N2H4 adsorbed on Ru(0001) precovered with 2,3-dimethylbutadiene at 1.3 molecules per nm² (1.59 nm² cell, dmbd: 2,3-dimethylbutadiene) was studied in optB88-vdW//rev-vdW-DF2 (remark: the same calculation in rev-vdW-DF2 missed its lab check on clean surfaces), where its E_ads (negative if bound) equals -1.42 eV.
the bimolecular oxidative-addition reaction between RhH(CO)3(g) and CH3OH(g) producing RhH2(CH3O)(CO)3(g) was studied in transition-state theory with Eckart tunneling on r2SCAN-D4//ωB97X-D3(BJ) (remark: the same calculation in ωB97M-V missed its lab check on rates; may be far slower at low pressure), where its decadic logarithm of the reaction rate constant in cm³ per molecule per second at 100 °C in the high-pressure limit equals -31.8, its decadic logarithm of the reaction rate constant in cm³ per molecule per second at 200 °C in the high-pressure limit equals -28.2, its decadic logarithm of the reaction rate constant in cm³ per molecule per second at 300 °C in the high-pressure limit equals -25.8 and its decadic logarithm of the reaction rate constant in cm³ per molecule per second at 400 °C in the high-pressure limit equals -24.0.